First-principles data

Compound  Space group  Case  Functional  Remark  Result
IrPt  No. 129  -  r2SCAN  -  calculated electronic band gap 0.00 eV
Ca4GeS5  No. 79  -  PBEsol  doubtful  electron band mass 0.43 mₑ
SnGeSe4  No. 5  -3% strain applied along the [100] axis  vdW-DF2  -  softest optical mode frequency at q = 0 (negative if unstable) 31.37 cm^-1
BiSAt  No. 11  +1.5% strain applied along the [100] axis  LDA  -  softest optical mode frequency at q = 0 (negative if unstable) 35.78 cm^-1
BeZn2CdS4  No. 111  -  evGW0@r2SCAN  -  calculated smallest direct gap 3.655 eV
ZrNH  F-43m  -  r2SCAN  without LO-TO splitting  highest optical phonon frequency at Γ 1156 cm^-1
ZrIrP  No. 216  -  RPA@r2SCAN  -  ΔHf -0.94 eV per atom
CaAg2La  Fm-3m  -  BLYP  -  atomic volume 28.3 Å3/atom
Li6PO5Br  No. 216  -  SevenNet-0+D3(BJ) (machine-learned potential)  -  atomic volume 10.8 Å3/atom
BeZn4Se3Te2  No. 44  -  r2SCAN  -  atomic volume 23.8 Å3/atom
Nb5VMo2  No. 5  -  PET-OMAD-S (machine-learned potential)  -  ΔHf -0.05 eV per atom
NaCa2AsO  No. 123  -  LDA  -  bulk modulus K 70 GPa